Simulation summary

r2SCAN run on (111) MoGaGe surface [No. 43] (remark: on the Ga side of (111), next to Ga and Mo) finished: CO dissociated-state energy with the fragments next to each other (r2SCAN meta-GGA) = -1.29 eV